{"compound": "amorphous In-Ga-Zn-O (In:Ga:Zn = 10:1:1)", "system": "In atom (bonded to 5 O; 3.18 Å from the defect) at an O vacancy (charge 0; the missing O was bonded to 3 In; nearest metals In at 1.8 Å, In at 1.8 Å, In at 3.0 Å, In at 3.2 Å and In at 3.5 Å)", "method": "r²SCAN", "remark": "not checked against measurements; a learned potential made the glass; with the core hole its sign may differ", "In 1s binding energy shift without final-state effects, relative to the In average in the defect-free film [eV]": -0.09, "initial-state In 1s core-level binding energy shift relative to the same atom in the defect-free structure [eV]": 0.05}
{"compound": "one Ir atom on free-standing monolayer 1H-WSe2 with a vacancy of one W and all its six Se neighbours", "method": "RPBE on r2SCAN+rVV10 geometries", "remark": "the same calculation in r2SCAN+rVV10 missed its lab check; the empty opening is metastable", "adsorption energy at the most stable site, relative to the isolated atom (positive = bound) [eV]": 7.34, "energy relative to an adatom on the pristine sheet at its deepest site [eV]": -5.49}
{"compound": "gas-phase reaction ScCp2(nPr) → ScCp2 + nPr", "method": "a collision-limit estimate on r2SCAN-D4//PBE0-D3(BJ)", "remark": "not checked against measurements", "upper-limit estimate of log10(k_∞ / s⁻¹) at T = 200 °C": -5.2, "upper-limit estimate of log10(k_∞ / s⁻¹) at T = 300 °C": -0.7, "upper-limit estimate of log10(k_∞ / s⁻¹) at T = 400 °C": 2.4}
{"compound": "Rh(EtCp)(chd) adsorbed on Rh(111)", "system": "chd: 1,3-cyclohexadiene", "method": "rev-vdW-DF2", "remark": "this method missed its lab check on binding energies", "ΔG_ads (harmonic approximation, 200 °C, 10 Pa) [eV]": -0.18, "ΔG_ads (harmonic approximation, 300 °C, 10 Pa) [eV]": 0.10, "ΔG_ads (harmonic approximation, 400 °C, 10 Pa) [eV]": 0.38}
{"compound": "B at the coincidence interface of Ru(0001) with bcc Ta(110)", "system": "one impurity atom per 0.76 nm², near-coincidence match of 6:5 surface cells, in-plane rotation 19.5°, misfit accommodated by straining the tantalum 0.2% and -1.8%", "method": "RPBE", "remark": "the same calculation in r2SCAN missed its lab check; an idealized interface, with no sites tried inside the Ta; the conductor would break within itself first", "change in Griffith work of interfacial separation per solute atom (Rice-Wang, negative if embrittling), solute on the ruthenium fracture surface [eV]": 0.14}
{"compound": "reaction NSi2H6(g) + e⁻ → SiH3NSiH2⁻(g) + H(g)", "system": "parent molecule: disilylaminyl radical", "method": "CCSD(T)//ωB97X-D3(BJ)", "remark": "not checked against measurements", "thermochemical threshold E_th(0 K) [eV]": 0.67}
{"compound": "P42/nmc tetragonal ZrO2, Be on 3.12% of cation sites, compensating O vacancies on 1.56% of O sites", "system": "in-plane cell vectors of the polar phase's (111) plane scaled by +2% biaxial strain, own orientation of lowest energy, one special quasi-random Zr31BeO63 cell", "method": "r2SCAN+rVV10", "remark": "the tetragonal cell is distorted, and is tetragonal only on average", "mean Bader net atomic charge on beryllium [e]": 1.77, "mean Bader net atomic charge on zirconium [e]": 2.69, "mean Bader net atomic charge on oxygen [e]": -1.35}
{"compound": "the reaction CHNH* → CNH* + H* on Si-terminated TiSi(210) (axes b < c < a)", "method": "harmonic transition-state theory on r2SCAN+rVV10//rev-vdW-DF2", "remark": "the same calculation in rev-vdW-DF2 missed its lab check on barriers", "log10 of the forward rate coefficient in s⁻¹ at 200 °C": 5.6, "log10 of the forward rate coefficient in s⁻¹ at 300 °C": 7.1, "log10 of the forward rate coefficient in s⁻¹ at 400 °C": 8.2, "log10(k_rev/s⁻¹) at 300 °C, per site at unit coverages": 10.0}
{"compound": "gaseous HfCp2F2", "system": "name: bis(cyclopentadienyl)difluorohafnium", "method": "ωB97M-V without VV10//ωB97X-D3(BJ)", "electric dipole moment [D]": 3.33}
{"compound": "amorphous InGaZnO4", "system": "O atom (bonded to 1 Ga and 2 Zn; 2.98 Å from the defect) at an O vacancy holding one H (charge -1; as H on metal; the missing O was bonded to 2 In, 1 Ga and 1 Zn; nearest metals Zn at 1.6 Å, Ga at 2.2 Å, In at 2.4 Å, Ga at 3.1 Å and In at 3.3 Å)", "method": "LAK on r2SCAN geometries", "remark": "such values missed their lab check; a learned potential made the glass; metals trap two of the electrons, and in HSE06 such forms are almost never as stable as charge +1", "¹⁷O quadrupolar coupling constant C_Q [MHz]": 4.88}
{"compound": "gas-phase reaction Al(nPr)Cl2 → AlHCl2 + propene", "method": "ωB97M-V//PBE0-D3(BJ)", "remark": "this method missed its lab check", "ΔH^‡(298 K), single step [kJ/mol]": 135.9, "one-step Gibbs energy of the transition state relative to the reactants at 298 K and 1 bar [kJ/mol]": 141, "one-step Gibbs energy of the transition state relative to the reactants at 500 K and 1 bar [kJ/mol]": 144, "one-step Gibbs energy of the transition state relative to the reactants at 700 K and 1 bar [kJ/mol]": 146}
{"compound": "polar orthorhombic (Pca21) Hf0.5Zr0.5O2 with La on 18.8% of the cation sites and compensating vacancies on 4.69% of the O sites", "system": "stress-free, one quasi-random Hf13Zr13La6O61 cell", "method": "r²SCAN", "remark": "not checked against measurements; the polar phase is strongly distorted", "calculated VBM–CBM gap (counting any defect levels) [eV]": 4.22}
{"compound": "5-atom Pd cluster on the bare AlN(10-10) surface", "system": "lowest-energy flat-lying configuration", "method": "r2SCAN+rVV10", "shortest intracluster Pd–Pd distance [angstrom]": 2.58, "distance to the nearest surface N atom [angstrom]": 2.05, "total Bader charge of the cluster [e]": -1.33, "net spin magnetization of the cluster by Hirshfeld partitioning [μB]": 1.6, "metal–support adhesion energy of the whole cluster, with the free cluster held in its adsorbed shape (positive if bound) [eV]": 10.94}
{"compound": "one Cd atom on free-standing pristine monolayer 1H-MoSe2", "method": "RPBE on r2SCAN+rVV10 geometries", "remark": "the same calculation in r2SCAN+rVV10 missed its lab check", "adsorption energy at the most stable site, relative to the isolated atom (positive = bound) [eV]": -0.16, "relative energy of the permeation transition state (reference: isolated atom) [eV]": 6.20}
{"compound": "gas-phase reaction InH3 + HF → InH2F + H2", "method": "transition-state theory on CCSD(T)//PBE0-D3(BJ)", "remark": "not checked against measurements; the barrier from the reactants' complex may be much higher", "common logarithm of the pseudo-unimolecular rate constant in s⁻¹ at 200 °C with the co-reactant at 100 Pa": 1.5, "common logarithm of the pseudo-unimolecular rate constant in s⁻¹ at 300 °C with the co-reactant at 100 Pa": 1.9, "common logarithm of the pseudo-unimolecular rate constant in s⁻¹ at 400 °C with the co-reactant at 100 Pa": 2.2}
{"compound": "gaseous TeH(SMe)", "system": "name: hydrido(methanethiolato)tellurium", "method": "binary-encounter-Bethe (BEB) theory on Hartree-Fock orbitals with an ωB97M-V threshold", "remark": "not checked against measurements", "total electron ionization (EI) cross-section maximum [Å²]": 12.3, "electron energy E_max at peak ionization cross section [eV]": 59}
{"compound": "polar orthorhombic ZrO2 (space group Pca2_1) with 6.25% of the cations replaced by Gd and 6.25% by Ta", "system": "relaxed lattice parameters and positions (zero stress), one Zr28Gd2Ta2O64 SQS, no configurational averaging", "method": "r²SCAN", "remark": "not checked against measurements", "polycrystalline bulk modulus in the Hill approximation [GPa]": 198, "Hill shear modulus, G_H [GPa]": 102}
{"compound": "gas-phase dissociation GaH(OMe)⁻ → Ga(OMe) + H⁻", "method": "ωB97M-V//ωB97X-D3(BJ)", "remark": "not checked against measurements", "reaction energy for dissociation at 0 K [eV]": 1.77}
{"compound": "fluorinated wz-ZnO(10-10), 11.9 F nm⁻²", "system": "reaction Zn* + F* + HI(g) → ZnI* + HF(g) at a top Zn atom (originally bonded to 4 F and 1 O), 1.34 nm² surface cell", "method": "r2SCAN+rVV10", "remark": "not checked against measurements; the surface is metastable, as it has a lower form", "ΔE_rxn for the ligand-uptake step [eV]": -0.89}
{"compound": "Al3 Zr1", "space_group": "I4/mmm", "system": "single Al self-diffusion hop by the vacancy mechanism, Strukturbericht D0_23, migration path starting at Al on 4d and ending at Al on 4e, path vector -0.5a + 0b + 0.12c, length 2.93 Å", "method": "RPBE + a wind-force scattering model", "remark": "the same calculation in r2SCAN missed its lab check; the scattering model may not suit this case; its sign is often wrong in transition metals", "K (= Z*_w·ρ, j ∥ jump direction, negative along the electron flow) [μΩ·cm]": -70}
{"compound": "decomposition of adsorbed cyclic CH(SiH2)CHCHCHCH to adsorbed cyclopentadienyl and adsorbed SiH2 on the silicon-terminated (011) surface of PtSi (axes ordered b < a < c)", "method": "optB88-vdW//rev-vdW-DF2", "remark": "not checked against measurements", "reaction energy E_rxn, non-interacting separate adsorbates [eV]": 0.63}
{"compound": "supported Rh_4 cluster on bare α-MoO3(010)", "system": "most favorable adsorption geometry found, cluster unreacted with the surface", "method": "HSE06+D3(BJ)//r2SCAN+rVV10", "remark": "the same calculation in r2SCAN+rVV10 missed its lab check; an atom lies within the surface; the program warned about an electronic state", "average adatom–adatom binding energy per atom of the cluster, isolated-adatom reference (positive = attractive) [eV]": 0.30, "binding energy per atom relative to free atoms (positive = bound) [eV]": 3.21, "energy cost of dividing into two surface-bound clusters with 2 and 2 atoms [eV]": 1.12}
{"compound": "Ge", "space_group": "Fd-3m", "system": "intrinsic stacking fault (ISF) on (111), normal strain of +3% across the plane (positive = tensile), σ_⊥ held at the resulting value and its work included, one per 47 Å in a periodic cell", "method": "HSE06 on r2SCAN geometries", "remark": "not checked against measurements; the cell has little or no gap", "calculated band gap of the unfaulted crystal [eV]": 0.329}
{"compound": "the reaction CH2NH* → CHNH* + H* on Si-terminated Mo3Si(110)", "method": "RPBE//rev-vdW-DF2", "forward activation barrier from the adsorbed reactant [eV]": 0.89, "energy of the activated complex relative to the reactant in the gas phase [eV]": -0.04}
{"compound": "gas-phase reaction Co(C2H4)(CO)2(NO) → Co(CO)2(NO) + C2H4", "method": "r2SCAN-D4//PBE0-D3(BJ)", "remark": "this method missed its lab check; the functionals disagree widely; the program warned about an electronic state", "bond dissociation enthalpy (BDE) at 298 K [kJ/mol]": 137.0}
{"compound": "HF attack on an InCl2(H2O)-SbH2 cluster representing InSb with In–Sb bond rupture in aqueous medium", "system": "microsolvated by 3 extra waters, 1 mol/L etchant, metal binds the entering ligand first", "method": "ωB97M-V/SMD//B3LYP-D4", "remark": "this method missed its lab check; the change with temperature is unreliable; the metal has fewer neighbors than in many solids, so may react far more easily than its film; the metal may hold too few waters; ωB97M-V's barriers on metals are below measured ones", "activation free energy at 80 °C (largest rise from the reactants or any earlier minimum) [kJ/mol]": 110.8, "base-10 logarithm of the per-bond Eyring rate in s⁻¹ at 80 °C and an etchant concentration of 1 mol L⁻¹": -3.5}
{"compound": "zinc-blende GaSb", "space_group": "F-43m", "system": "S on Sb's site", "method": "DD-RSH-CAM", "remark": "an unsure finite-size correction; not converged with the cell's size; this method missed its lab check on levels", "0–0 transition energy for hole capture starting from charge state 0 [eV]": 0.77, "reorganisation energy λ for hole capture by a centre of charge 0 [eV]": 0.08, "luminescence band maximum for radiative capture of a hole by the defect with charge 0 [eV]": 0.69, "300 K emission peak width (FWHM) for capture of a VBM hole by the 0 charge state [eV]": 0.15}
{"compound": "an adlayer of atomic Si on Ni/Si-terminated NiSi(111)", "system": "1.16 nm² cell", "method": "r2SCAN+rVV10//rev-vdW-DF2", "remark": "not checked against measurements", "ΔE_f per adsorbate at 0.9 nm^-2 vs. SiH4(g) and H2(g), mean [eV]": -0.79, "ΔE_f per adsorbate at 2.6 nm^-2 vs. SiH4(g) and H2(g), mean [eV]": -0.77, "ΔE_f per adsorbate at 13.0 nm^-2 vs. SiH4(g) and H2(g), mean [eV]": -0.20}
{"compound": "Fd-3m Si with [Te_Si] = 1.5×10²¹ cm⁻³ (3.12% of lattice sites)", "system": "neutral dopants arranged periodically, fixed undoped r2SCAN cell, without spin-orbit interaction", "method": "LAK on r2SCAN geometries", "remark": "not checked against measurements", "dopant-induced shift of the lowest CBM sublevel [eV]": -0.342, "unfolded spectral weight of the lowest component of the split conduction band minimum [%]": 71, "energy shift on doping of the second-lowest component of the split conduction band minimum [eV]": 0.169, "spectral weight of the second-lowest level of the split conduction band edge [%]": 23}
{"compound": "polar orthorhombic (Pca21) HfO2 with Mg on 3.12% of the cation sites and compensating vacancies on 1.56% of the O sites", "system": "(111) layer under equibiaxial strain of +3%, one Hf31MgO63 special quasi-random cell, domain-wall-free switching through Pbcm with oxygen displaced across the cation layers", "method": "r²SCAN", "remark": "the same calculation in r2SCAN+rVV10 missed its lab check; real films switch at far lower fields", "intrinsic switching field from the maximum slope of the energy path, forward [MV/cm]": 19.2, "intrinsic E_c from the steepest slope of the path (backward) [MV/cm]": 18.9}
{"compound": "aqueous cleavage of the Si-O bond of Si(CH2SiH3)(OH)2-OSiH3 (a cluster model of a low-k film or a silane's monolayer) by H3PO4", "system": "3 extra explicit H2O, [etchant] = 1 M, associative pathway", "method": "LC-ωPBE-D3(BJ)/SMD//B3LYP-D4", "remark": "this method missed its lab check; the change with temperature is unreliable", "base-10 logarithm of the per-bond Eyring rate in s⁻¹ at 80 °C and an etchant concentration of 1 mol L⁻¹": -1.3, "base-10 logarithm of the per-bond Eyring rate in s⁻¹ at 160 °C and an etchant concentration of 1 mol L⁻¹": -0.8}
{"compound": "model SiOCH: methylated a-SiO2, 2.8 Si-CH3 nm⁻², 1.4 OH nm⁻²", "system": "reaction [C5H15N2Si]* + Ru(tmm)(CO)3 → [C5H15N2Si]Ru(tmm)(CO)2* + CO (Ru(tmm)(CO)3 = tricarbonyl(trimethylenemethane)ruthenium) at a full inhibitor layer of tris(dimethylamino)(methyl)silane (bound by SiMe(NMe2)3 + H* → SiC5H15N2* + C2H7N; 0.7 per nm²), 1.45 nm² supercell", "method": "HSE06-D3(BJ)//r2SCAN+rVV10", "remark": "not checked against measurements; one patch of a glass that a learned potential made; the slab may have a lower form", "reaction energy to the adsorbed products, relative to the separated reactants [eV]": 0.53, "ΔE_rxn (separated reactants → separated products) [eV]": 0.79}